| Crystal | Space group | System | Theory | Remark | Result | expt. |
|---|---|---|---|---|---|---|
| Ga2Al | I4/mmm | - | PET-OMat-S (machine-learned potential) | - | energy of formation 0.04 eV per atom | - |
| Ag2CuSn | C2/m | at p = 0.5 GPa | DFT-PBEsol | - | volume 17.2 Å³ per atom | - |
| IrCoAl2 | P4/mmm | - | DFT-PBE | - | net moment 0.07 μB per atom | - |
| β-tin germanium | - | - | DFT-PBE | - | density of states within about 0.2 eV of the Fermi level 0.409 states/eV per atom; mean Fermi velocity 12.99 10⁵ m/s; shear modulus (Hill average) 32.49 GPa; Young's modulus (Hill average) 84.25 GPa; energy relative to the P63/mmc structure 210.6 meV/atom | Ge (Fd-3m): shear modulus = 54.5 GPa (isotropic aggregate from single-crystal elastic data), Young's modulus = 132 GPa |
| copper(I) oxide (Cu2O) | Pn-3m | at p = 3 GPa | MS2 | - | calculated band gap 0.78 eV | Cu2O (cuprite, Pn-3m) at ambient pressure: band gap = 2.1 eV |
| ordered GaSe0.75S0.25 | P3m1 | - | DFT-HSE06 | - | calculated band gap 1.85 eV | - |
| lithium bismuthate (LiBiO3) | R-3c | - | DFT-PBE | - | mean electron mass 0.53 electron masses | - |
| Fe3PtCo4 | P4/mmm | - | DFT-PBEsol | - | energy of formation -0.02 eV per atom | - |
| InBN2 | Amm2 | - | rev-vdW-DF2 | - | density of states within about 0.4 eV of the Fermi level 0.273 states/eV per atom | - |
| YLuO3 | P3m1 | -1% biaxial strain in the (11-20) plane | PET-MAD-S 1.6 (machine-learned potential) | - | volume 13.0 Å³ per atom | - |
| MoSe2 | - | sheet | DFT-PBEsol | - | energy of formation -0.70 eV per atom | - |
| Pt6Si2Ge | P-6 | +1.8% shear strain between [0001] and [11-20] | DFT-PBEsol | - | density of states within about 0.2 eV of the Fermi level 0.204 states/eV per atom; energy relative to the unstrained cell 1.322 meV/atom; shear stress 1.599 GPa | - |
| LiZrNbAg | Pmm2 | +2% equibiaxial strain in (100), other strain components zero | WC | - | density of states within about 0.2 eV of the Fermi level 1.016 states/eV per atom | - |
| TaWCSi | R3m | +2% equibiaxial strain in (0001), other strain components zero | DFT-PBE | - | mean distance to the nearest neighbour 2.303 Å; shortest distance from C to its first shell of neighbours 2.134 Å; longest distance from C to its first shell of neighbours 2.198 Å | - |
| GeSc3SbS7 | P3m1 | - | vdW-DF-cx | - | calculated smallest direct gap 1.326 eV | - |
| L11 NiCu | R-3m | +2% biaxial strain in the (0001) plane | DFT (LDA) | doubtful | net moment 0.00 μB per atom | - |
| Sc2Ti2O7 | Fd-3m | - | MACE-MPA-0 (machine-learned potential) | without LO-TO splitting | top optical phonon 795 cm⁻¹ | - |
| Sr2InVO6 | Fm-3m | - | DFT-r2SCAN | - | volume 12.7 Å³ per atom | - |
| LiYS2 | R-3m | - | PET-MAD-S 1.6 (machine-learned potential) | - | volume 20.4 Å³ per atom | - |
| LaBiAl2O6 | P42/mcm | - | DFT-PBEsol | - | lattice constant a 5.309 Å; lattice constant c 7.619 Å; density 7.700 g/cm³; mean distance to the nearest neighbour 2.016 Å; shortest distance from La to its first shell of neighbours 2.472 Å; longest distance from La to its first shell of neighbours 2.890 Å | - |
| tantala (Ta2O5) | Pmmn | +2.25% equibiaxial strain in (010), other strain components zero | CHGNet 0.3.0 (machine-learned potential) | - | energy relative to the unstrained cell 15.46 meV/atom; mean in-plane stress, positive in tension 7.144 GPa | - |
| VCoSi | F-43m | -3% biaxial strain in the (001) plane | DFT-r2SCAN | - | hole mass (harmonic mean over directions) 0.650 m_e | - |
| Ba3ZrPb2O9 | P-3m1 | - | r2SCAN+rVV10 | doubtful: it includes the strain energy of another functional's geometry | energy of formation -2.57 eV per atom | - |
| HfSnGe2O8 | Cmm2 | (010) plane strained biaxially by -2.4% | DFT (LDA) | - | hole mass (harmonic mean over directions) 1.633 m_e | - |
| Sc3NiC4 | Immm | - | DFT-PBEsol | - | energy of formation -0.51 eV per atom | - |
| GeZrO3 | I4/m | at p = 1 GPa | rev-vdW-DF2 | - | lattice constant a 12.55 Å; lattice constant c 3.883 Å; density 4.600 g/cm³; mean distance to the nearest neighbour 1.930 Å; shortest distance from Zr to its first shell of neighbours 1.943 Å; longest distance from Zr to its first shell of neighbours 2.053 Å | - |
| Bi4AsO4I | C2/m | - | DFT-PBEsol | without LO-TO splitting | top optical phonon 458 cm⁻¹ | - |
| B2AsSb | P-4m2 | - | PBE0 | - | calculated smallest direct gap 2.185 eV | - |
| Ge2BiGaSe5 | P3m1 | - | SCAN | - | calculated band gap 0.16 eV | - |
| InGaTe2 | I4/mcm | - | CHGNet 0.3.0 (machine-learned potential) | - | volume 31.8 Å³ per atom | - |
| BaZrTe3 | P63/mmc | - | DFT-PBE | - | volume 34.9 Å³ per atom | - |
| CuBiO2 | P3m1 | at p = 16 GPa | mBJ | doubtful | hole mass (harmonic mean over directions) 2.552 m_e | - |